| Formula | Space group | lab value | Method | Remark | ΔH_f [eV/atom] |
|---|---|---|---|---|---|
| Mo2As2P | Imm2, no. 44 | - | OFR2 | doubtful: it includes the strain energy of another functional's geometry | -0.32 |
| Li2Hf3ZrN6 | Cm | - | r2SCAN meta-GGA | - | -1.80 |
| Pd4CoFe | P4/mmm, no. 123 | - | PET-OMat-S (machine-learned potential) | - | -0.06 |
| chalcopyrite CdGeP2 | - | formation enthalpy = -97.2 kJ/mol | PET-MAD-S 1.6+D3(BJ) (machine-learned potential) | - | -0.16 |